First-principles data

Within PBEsol on HSE06 geometries, an Y–Zr defect pair (Y_Hf–Zr_Hf) in polar orthorhombic HfO2 (Pca21, no. 29) (charge state 0, total spin 1/2, approximate point group C1) (remark: the electron may be partly the host's own) is found to have a net unpaired spin on all hafnium atoms combined of -0.03 electrons, a net unpaired spin on all oxygen atoms combined of 1.03 electrons, a net unpaired spin on all yttrium atoms combined of 0.00 electrons and a net unpaired spin on all zirconium atoms combined of 0.00 electrons.
W on Hf's site next to a vacancy of O in HfZrO4 (Pc) (polar orthorhombic phase, Hf and Zr in alternate (001) planes, charge 0, spin 1, on the O site with 2 Hf and 2 Zr at a mean 2.19 Å, about C1 symmetry) was studied in HSE06 hybrid DFT, where its net unpaired spin on all hafnium atoms combined equals 0.00 electrons, its net unpaired spin on all oxygen atoms combined equals 0.36 electrons, its net unpaired spin on all tungsten atoms combined equals 1.64 electrons and its net unpaired spin on all zirconium atoms combined equals 0.00 electrons.